Calculated properties

Within r2SCAN, Y4C2O [Imma] is found to have an average volume of yttrium atoms by Bader partitioning of 16.5 Å³, an average volume of carbon atoms by Bader partitioning of 19.7 Å³ and an average volume of oxygen atoms by Bader partitioning of 15.9 Å³.
AlCa<sub>12</sub>Zn<sub>6</sub> [Im-3] was studied in r2SCAN, where its average volume of calcium atoms by Bader partitioning equals 18.8 Å³, its average volume of zinc atoms by Bader partitioning equals 45.3 Å³ and its average volume of aluminum atoms by Bader partitioning equals 71.2 Å³.
As<sub>2</sub>BiPd<sub>4</sub>Sr [P4/mmm] was studied in r2SCAN, where its average volume of strontium atoms by Bader partitioning equals 18.1 Å³, its average volume of palladium atoms by Bader partitioning equals 20.5 Å³, its average volume of bismuth atoms by Bader partitioning equals 22.2 Å³ and its average volume of arsenic atoms by Bader partitioning equals 20.7 Å³.
Within r2SCAN+rVV10, Br<sub>4</sub>Sn [P2<sub>1</sub>/c] is found to have an average volume of tin atoms by Bader partitioning of 18.4 Å³ and an average volume of bromine atoms by Bader partitioning of 39.6 Å³.
Within r2SCAN, SrCaAl [Cmcm] is found to have an average volume of strontium atoms by Bader partitioning of 50.1 Å³, an average volume of calcium atoms by Bader partitioning of 21.7 Å³ and an average volume of aluminum atoms by Bader partitioning of 42.7 Å³.
Within r2SCAN, ordered Mg<sub>2</sub>Ge<sub>0.5</sub>Si<sub>0.5</sub> [P4/mmm] is found to have an average volume of magnesium atoms by Bader partitioning of 7.2 Å³, an average volume of germanium atoms by Bader partitioning of 49.6 Å³ and an average volume of silicon atoms by Bader partitioning of 49.7 Å³.
Within r2SCAN+rVV10, C<sub>22</sub>H<sub>14</sub>Br<sub>2</sub>O<sub>2</sub> [P-1] is found to have an average volume of carbon atoms by Bader partitioning of 9.7 Å³, an average volume of hydrogen atoms by Bader partitioning of 6.5 Å³, an average volume of oxygen atoms by Bader partitioning of 16.3 Å³ and an average volume of bromine atoms by Bader partitioning of 34.4 Å³.
RbLuCdSe3 [Cmcm] was studied in r2SCAN+rVV10, where its average volume of rubidium atoms by Bader partitioning equals 28.3 Å³, its average volume of lutetium atoms by Bader partitioning equals 14.8 Å³, its average volume of cadmium atoms by Bader partitioning equals 19.5 Å³ and its average volume of selenium atoms by Bader partitioning equals 36.4 Å³.